Calculated properties

HSE06 predicts that a (110)-cut slab of MnNi<sub>2</sub>Al<sub>3</sub> (thickness of about 8 Å, with substitution of the outermost Al by Ga) has a net moment of 0.54 μB per atom.
r2SCAN gives the (110) surface of Ta3W4Mo (P4/mmm) (4.5 Å film) a mean distance to the nearest neighbour of 2.629 Å, a distance between the film's outermost nuclei of 2.199 Å and a shortest distance between two atoms of 2.555 Å.
r2SCAN predicts that monoclinic Sc<sub>6</sub>O<sub>5</sub> (#12) has a density of states within about 0.4 eV of the Fermi level of 0.482 states/eV per atom, a shear modulus (Hill average) of 83.40 GPa, a Young's modulus (Hill average) of 214.2 GPa, a Poisson's ratio (Hill average) of 0.284, a longitudinal speed of sound in a polycrystal of 7.960 km/s and a transverse speed of sound in a polycrystal of 4.370 km/s.
HSE06 gives monoclinic Mg<sub>2</sub>Zn<sub>6</sub>Sn<sub>4</sub>SO<sub>15</sub> (#8) a lattice constant a of 10.69 Å, a lattice constant b of 6.263 Å and a lattice constant c of 10.80 Å.
r2SCAN+rVV10 gives a neutral O interstitial in Ba2LaFeO6 (Fm-3m) (30-atom cell) (remark: not the ground state) a calculated widest gap near the Fermi level of 0.895 eV and a calculated gap between filled and empty levels of 0.895 eV.
r2SCAN+rVV10 predicts that the neutral V<sub>Zn</sub> defect in tetragonal RhZn<sub>2</sub>Ga (#123) (32-site supercell, all Δμ = 0 relative to the elemental phases) (remark: doubtful) has a defect formation energy of 0.55 eV.
BLYP predicts that a (100)-oriented surface of tetragonal Hf<sub>5</sub>N<sub>4</sub> (#87) (14.2 Å thick film) (remark: doubtful: it includes the strain energy of another functional's geometry) has a surface energy of 1.76 J/m².
GAM gives Ba2Sr4Te5S (P-1) an energy of formation of -1.45 eV per atom.
PBEsol gives a (11-20)-oriented surface of hexagonal UCuGa (#194) (9.1 Å thick film) a mean distance to the nearest neighbour of 2.661 Å, a distance between the film's outermost nuclei of 7.038 Å and a shortest distance between two atoms of 2.595 Å.
LDA gives the Sn<sub>Si</sub> defect in orthorhombic K<sub>2</sub>SiAs<sub>2</sub> (#72) (sublattice concentration 1/10) a substitution energy of 0.42 eV.
r2SCAN gives the neutral Li<sub>i</sub> defect in monoclinic MgLu<sub>2</sub>TiO<sub>6</sub> (#14) (40-atom supercell) a net spin moment of the cell of 1 μB and a largest spin moment on one atom of 0.499 μB.
LDA gives a (0001)-oriented surface of trigonal Ni<sub>2</sub>ZnAl<sub>2</sub> (#164) (9.7 Å thick film) a density of states within about 0.2 eV of the Fermi level of 0.456 states/eV per atom.
PBEsol predicts that a neutral Zn vacancy (site 1 of 3) in PtZn3 (C2/m) (32-atom cell, Pt-rich) has a defect formation energy of 0.31 eV.
r2SCAN gives Mn substituting for Cr in CrAl3 (I4/mmm) (1 in 8) a substitution energy of -0.35 eV.
HSE06 predicts that the neutral V<sub>Zn</sub> defect (site 1 of 3) in orthorhombic Y<sub>2</sub>Au<sub>4</sub>Zn<sub>5</sub> (#69) (33-atom supercell) has a density of states within about 0.4 eV of the Fermi level of 0.303 states/eV per atom.
PBEsol gives a (110)-oriented surface of tetragonal Ga<sub>2</sub>SiS (#122) (11.7 Å thick film) a surface energy of 0.73 J/m².
r2SCAN+SOC gives the B<sub>C</sub> defect (next to 2 Ta and 4 Ti) in cubic TaTi<sub>3</sub>C<sub>4</sub> (#221) (sublattice concentration 1/16) (remark: doubtful) a substitution energy of 0.77 eV.
GAM predicts that a neutral Fe interstitial in ZnFePO5 (P-1) (32-atom cell) (remark: doubtful: the moment doesn't fit the electron count, so bands are partly filled on this k-mesh) has a net spin moment of the cell of 4.23 μB and a largest spin moment on one atom of 3.795 μB.
LDA gives a neutral Te vacancy (site 1 of 3) in Sc5SbTe5 (P-1) (33-atom cell) a density of states within about 0.4 eV of the Fermi level of 0.608 states/eV per atom.
r2SCAN+D3(BJ) gives tetragonal Ti<sub>4</sub>AgAl<sub>5</sub> (#123) a density of states within about 0.2 eV of the Fermi level of 0.643 states/eV per atom.
HSE06 gives a (010)-oriented surface of orthorhombic NiV<sub>2</sub>O<sub>6</sub> (#38) (8.0 Å thick film) an electron affinity of 6.27 eV.
r2SCAN+D3(BJ) predicts that a neutral Pt vacancy (site 2 of 3) in HfPt3S3Se5 (Cm) (24-atom cell, from the pure elements) has a defect formation energy of 3.78 eV.
r2SCAN gives the (110) surface of Nb2MoCo (P4/mmm) (8.9 Å film) a density of states within about 0.2 eV of the Fermi level of 0.828 states/eV per atom, a spin polarisation near the Fermi level of -2.04 % and a largest spin moment on one atom of 1.574 μB.
optB88-vdW predicts that Ca substituting for Ba in BaCoSi2 (Pmmn) (1 in 8) (remark: doubtful: it includes the strain energy of another functional's geometry) has a substitution energy of 0.27 eV.